According to HSE06, ordered Ga₀.₂₅Al₀.₇₅P₀.₇₅Sb₀.₂₅ (Cm) has a computed VBM–CBM gap of 0.5 eV.
According to PET-MAD-S 1.6 (machine-learned potential), the (010) face of NbCoP (Pnma) (d_slab = 5.4 Å) has an E_surf of 2.7 J/m2.
According to vdW-DF2, a neutral H interstitial in Rb3KZn2Ge2 (Pm) (32-atom cell, from the pure elements) (remark: doubtful: it includes the strain energy of another functional's geometry) has an E_form of 0.4 eV.
According to PBEsol, the (100) surface of InGa2As2Sb (I-4m2) (6.3 Å film) has an E_surf of 0.6 J/m2.
At the rev-vdW-DF2 level, a neutral Al interstitial in Nb4AlC2As (P-6m2) (32-atom cell) shows an electronic density of states near the Fermi level (within about 0.4 eV) of 0.393 states/eV per atom.
At the r2SCAN level, the (11-20) surface of BeZn4S5 (R3m) (3.7 Å film) shows a computed smallest valence-to-conduction band gap at the same k-point of 3.651 eV.
According to PET-OMAD-S (machine-learned potential), Mg5In2Ga (I4/mmm) has a K0 of 42 GPa.
At the PBEsol level, a (100)-oriented slab of TiTaSi (≈11-Å-thick layer with the outermost Ti substituted by Nb, indices in the ordered crystal's lattice basis) shows a nearest-neighbor distance averaged over all atoms of 2.584 Å, a distance between the outermost atomic planes of 9.351 Å and a dNN between a substituted site and the rest of the film of 2.618 Å.
At the N12-SX level, Ba2NiN2 (I4/mmm) shows a magnetic moment of 0.4 μ_B/atom.
According to PBEsol, neutral interstitial carbon in CaY₂Rh₉ (C2/m) (supercell size: 36 atoms) has an electronic density of states near the Fermi level (within about 0.4 eV) of 0.939 states/eV per atom.
According to PBEsol, Cs2Ga3 (I4/mmm) has a K0 of 20 GPa.
At the PBEsol level, neutral interstitial gold in Y₄AuAg₃ (P4/mmm) (relative to the pure elements, supercell of 32 atoms) (remark: doubtful) shows an E_form of 0.9 eV.
At the r2SCAN level, a neutral aluminum vacancy (12-fold site) in CaPd₄Al₆ (P6̄m2) (supercell size: 33 atoms) shows an electronic density of states near the Fermi level (within about 0.4 eV) of 0.360 states/eV per atom.
According to PET-MAD-S 1.6 (machine-learned potential), Zn3Hg4STe6 (Cm) has a Debye characteristic temperature from elastic data of 171.5 K.
At the HSE06+D3(BJ) level, a two-dimensional crystal of PtTa₂Se₆ (C2/m) (1 layer thick) shows an electronic density of states near the Fermi level (within about 0.2 eV) of 0.141 states/eV per atom.
At the PBEsol level, the (010) face of Ge₃O₄ (Pbam) (d_slab = 20.9 Å) shows an electron affinity (EA) of 4.1 eV.